{"compound": "InGaZnO4 in the amorphous state", "system": "O atom (bonded to 1 In, 2 Ga and 1 Zn at 1.83 to 2.26 Å), pristine structure from quench run 7", "method": "r2SCAN with semicore states", "remark": "such values missed their lab check; a learned potential made the glass", "¹⁷O NMR quadrupolar coupling parameter C_Q [MHz]": -2.46}
{"compound": "OH-terminated α-cristobalite SiO2(101) bearing 4.9 single Si–OH groups per square nanometer", "system": "Cl atom (in C3H7Cl2Si; bonded to Si; accepting an H bond from O; one of 2 alike) of the adsorbed product of the step O-H* + Si(nPr)Cl3 → O-Si(nPr)Cl2* + HCl, adsorbed at a surface density of 0.61 × 10¹⁴ per cm²", "method": "r2SCAN ΔSCF on r2SCAN+rVV10 geometries", "remark": "not checked against measurements; the product may have lower forms", "core-level Cl 2p3/2 binding-energy shift (relative to Cl bonded to Si in gaseous Si(nPr)Cl3) [eV]": -0.39, "initial-state part of the Cl 2p3/2 shift (relative to Cl bonded to Si in gaseous Si(nPr)Cl3) [eV]": 0.26, "final-state (screening) part of the Cl 2p3/2 shift (relative to Cl bonded to Si in gaseous Si(nPr)Cl3) [eV]": -0.65}
{"compound": "gas-phase reaction TaF5(NHMe2) → TaF5 + HNMe2", "method": "a collision-limit estimate on ωB97M-V//PBE0-D3(BJ)", "remark": "not checked against measurements", "log10 of the upper limit to the high-pressure-limit rate constant (s⁻¹) at 200 °C": 2.2, "log10 of the upper limit to the high-pressure-limit rate constant (s⁻¹) at 300 °C": 5.0, "log10 of the upper limit to the high-pressure-limit rate constant (s⁻¹) at 400 °C": 7.0}
{"compound": "displacement of 2 H2O from aqueous [Ru(H2O)6]³⁺ by one C3H5O3⁻ anion to form [Ru(C3H5O3)(H2O)4]²⁺", "system": "ligand, in any protonation state: L-lactate", "method": "r2SCAN-D4/SMD//B3LYP-D4 with 12 explicit outer waters", "remark": "the same calculation in ωB97M-V/SMD missed its lab check; the method's mean absolute error on like measurements is 1.9 log units; a structure keeps a stray imaginary mode", "log10 of the stability constant at 25 °C": 6.9}